Simulation summary

formula; system; functional; remark; result
the reaction acac* + CH3OH* → Hacac* + CH3O* on Ru(0001); Hacac: acetylacetone (enol), acac: acetylacetonate; harmonic transition-state theory on r2SCAN+rVV10//rev-vdW-DF2; the same calculation in rev-vdW-DF2 missed its lab check on barriers; "log10 of the forward rate constant in s⁻¹ (200 °C, per site at unit coverages) 11.7; log10 of the forward rate constant in s⁻¹ (300 °C, per site at unit coverages) 11.7; log10 of the forward rate constant in s⁻¹ (400 °C, per site at unit coverages) 11.8; log10 of the backward rate constant in s⁻¹ (300 °C, per site at unit coverages) 11.4"
the reaction BH3* → BH2* + H* on Mo(110) precovered with 8.9 Cl per nm²; 1.12 nm² cell; harmonic transition-state theory on RPBE//rev-vdW-DF2; the layer rearranges into a higher form than its reference, and a lower one may exist; "log10 of the forward rate constant in s⁻¹ (200 °C) 10.4; log10 of the forward rate constant in s⁻¹ (300 °C) 10.8; log10 of the forward rate constant in s⁻¹ (400 °C) 11.1; log10 of the backward rate constant in s⁻¹ (300 °C, per site at unit coverages) 9.3"